Calculations on La(CN2)Br [P21/m] with DFT-r2SCAN yield an E_form of -1.3 eV per atom.
With rev-vdW-DF2, we obtain for β-TeO3 an E_form of -0.9 eV per atom. As measured, TeO3 (R-3c) has a formation enthalpy of -348 kJ/mol (298 K).
With HSE06, intrinsic part, bands filled at 300 K, we obtain for KPtAg [Imma] a spin Hall conductivity (HSE06) of 30 ħ/e S/cm and a σSH (HSE06, spin ∥ spin current) of 18 ħ/e S/cm.
With DFT-r2SCAN, we obtain for Pd21Ge8 [I41/a] a magnetic moment per atom of 0.0 μB per atom.